Computed values

| Compound | Symmetry | System | Theory | Remark | Result |
|---|---|---|---|---|---|
| Ca₂Zn₇In | P4̄m2 | zinc-site nickel (site 3 of 5), 7.14% Ni doping | DFT-r2SCAN | - | density of states within about 0.4 eV of the Fermi level 0.452 states/eV per atom |
| La₁₄InSn | P4/mmm | neutral vacancy on the lanthanum sublattice (site 5 of 5), 32-atom simulation cell | DFT-HSE06 | - | density of states within about 0.4 eV of the Fermi level 1.049 states/eV per atom |
| Ag₆Cu₅Al | Amm2 | - | BLYP | - | density of states within about 0.4 eV of the Fermi level 0.304 states/eV per atom |
| MgTi2CuZn2CdSi2 | Amm2 | - | SG4 | - | density of states within about 0.4 eV of the Fermi level 0.516 states/eV per atom; energy of mixing from Mg3CuZn2CdSi2 and Ti3CuZn2CdSi2 in the Amm2 structure -19.09 meV/atom |
| ZrTi₂NiSi₄ | Pm | neutral vacancy on the nickel sublattice, 32-atom simulation cell | DFT-r2SCAN | - | density of states within about 0.4 eV of the Fermi level 0.511 states/eV per atom |
| Ag₂InSe₂S | Cc | - | DFT-r2SCAN | - | density of states within about 0.4 eV of the Fermi level 0.522 states/eV per atom |
| Y₂CuAs₂ | P6₃/mmc | yttrium-site lanthanum, substitution level 1/12 | vdW-DF3-opt1 | - | density of states within about 0.4 eV of the Fermi level 0.319 states/eV per atom |
| BaIrGa₂ | P6₃/mmc | neutral hydrogen interstitial, 32-atom simulation cell | HSEsol | - | density of states within about 0.4 eV of the Fermi level 0.521 states/eV per atom |
| Mn₂Pd₄SnSb | R3̄m | antimony-site cadmium, substitution level 1/4 | DFT-r2SCAN | - | density of states within about 0.4 eV of the Fermi level 0.386 states/eV per atom; spin polarisation near the Fermi level -10.46 %; net spin moment of the cell 35.39 μB; largest spin moment on one atom 4.307 μB |
| Pd6CuZn2 | Fmmm | neutral Zn vacancy, 27-atom cell | DFT-PBEsol | - | density of states within about 0.4 eV of the Fermi level 0.801 states/eV per atom |
| Fe2Ni9Cu | P4/mmm | neutral Cu-on-Fe antisite, 48-atom cell | DFT-r2SCAN | - | density of states within about 0.4 eV of the Fermi level 0.736 states/eV per atom; spin polarisation near the Fermi level -61.59 %; net spin moment of the cell 44.25 μB; largest spin moment on one atom 3.091 μB |
| delafossite PdCoO2 | R-3m | Nb substituting for Pd, 1 in 7 | r²SCAN+rVV10 | - | density of states within about 0.4 eV of the Fermi level 0.239 states/eV per atom |
| MnPtNi₂N | P4/mmm | - | r²SCAN+rVV10 | - | density of states within about 0.4 eV of the Fermi level 0.714 states/eV per atom; spin polarisation near the Fermi level -23.40 %; largest spin moment on one atom 3.287 μB |
| Ti9Fe2Au16 | C2/m | far pair | optB88-vdW | - | density of states within about 0.4 eV of the Fermi level 0.512 states/eV per atom |
| TiNb5Mo6 | Immm | neutral Mo vacancy (next to 6 Nb and 2 Ti), 24-atom cell | DFT-HSE06 | - | density of states within about 0.4 eV of the Fermi level 0.782 states/eV per atom |
| SrPdP | P-6m2 | - | DFT-PBEsol | doubtful | density of states within about 0.4 eV of the Fermi level 0.456 states/eV per atom |
| Ni₅InP | P4/mmm | neutral vacancy on the indium sublattice, 28-atom simulation cell | r²SCAN+rVV10 | - | density of states within about 0.4 eV of the Fermi level 0.866 states/eV per atom |
| Nb₅WC₃ | P3m1 | tungsten-site chromium, substitution level 1/4 | DFT-PBEsol | - | density of states within about 0.4 eV of the Fermi level 0.472 states/eV per atom |
| Bi₃TeSe₃ | P2₁/m | bismuth-site lead (next to 4 Se and 2 Te), substitution level 1/12 | r²SCAN+SOC | - | density of states within about 0.4 eV of the Fermi level 0.262 states/eV per atom |
| Ti₄Ag₂Al₉Fe | Cm | near pair | DFT-HSE06 | - | density of states within about 0.4 eV of the Fermi level 0.341 states/eV per atom; spin polarisation near the Fermi level 4.71 %; net spin moment of the cell 4.051 μB; largest spin moment on one atom 3.023 μB |
| PtNiCu₂ | I4̄m2 | copper-site cobalt (site 1 of 2), 6.25% Co doping | DFT-r2SCAN | doubtful: the average over energy may be far from the value at the Fermi level itself, and can even change the other way | density of states within about 0.4 eV of the Fermi level 0.784 states/eV per atom |
| Sr₂Rh₄AgSn₃ | P4̄m2 | - | DFT-r2SCAN | - | density of states within about 0.4 eV of the Fermi level 0.430 states/eV per atom |
| Al₄Zr₂C₅ | R3̄m | aluminum-site bismuth (site 1 of 2), substitution level 1/12 | DFT-PBEsol | - | density of states within about 0.4 eV of the Fermi level 0.087 states/eV per atom |
| Ba₂Pd₃AuSn₄ | P4̄m2 | neutral vacancy on the tin sublattice (site 1 of 3), 30-atom simulation cell | r²SCAN+D3(BJ) | - | density of states within about 0.4 eV of the Fermi level 0.536 states/eV per atom |
| Ba2Au5Ge3 | P-4m2 | neutral Ar interstitial, 30-atom cell | r²SCAN+SOC | - | density of states within about 0.4 eV of the Fermi level 0.318 states/eV per atom |
| Li2MgIn | Fm-3m | - | r²SCAN+SOC | - | density of states within about 0.4 eV of the Fermi level 0.274 states/eV per atom |
| ZrS | P4/nmm | zirconium-site bismuth, substitution level 1/16 | r²SCAN+SOC | - | density of states within about 0.4 eV of the Fermi level 0.545 states/eV per atom |
| In₃AlAsSb₃ | P3m1 | arsenic-site sulfur, substitution level 1/4 | r²SCAN+SOC | - | density of states within about 0.4 eV of the Fermi level 0.101 states/eV per atom |
| HfTaSi | Ima2 | - | HISS | - | density of states within about 0.4 eV of the Fermi level 0.379 states/eV per atom |
| La₆PtSe₅ | C2/m | lanthanum-site hafnium (site 1 of 2), substitution level 1/18 | r²SCAN+SOC | - | density of states within about 0.4 eV of the Fermi level 0.570 states/eV per atom |
| AlB2-type TaB2 | P6/mmm | Br substituting for B, 1 in 16 | HSEsol | - | density of states within about 0.4 eV of the Fermi level 0.233 states/eV per atom |
| Sr₂CaRuO₆ | P2₁/c | - | DFT-HSE06 | - | density of states within about 0.4 eV of the Fermi level 0.017 states/eV per atom; largest spin moment on one atom 1.230 μB |